Computed values

With r2SCAN + transition-state theory, we obtain for V_O–H complex with a single H in low-density a-InGaZnO4 (density 4.75 g/cm³) (site-averaged value) (remark: a learned potential made the glass; not checked against measurements) a log10 of the lowest-barrier hop's rate per second (charge +1, H moves among the metals, at 100 °C) of -6.6, a log10 of the lowest-barrier hop's rate per second (charge +1, H moves among the metals, at 250 °C) of -0.7 and a log10 of the lowest-barrier hop's rate per second (charge +1, H moves among the metals, at 400 °C) of 2.6.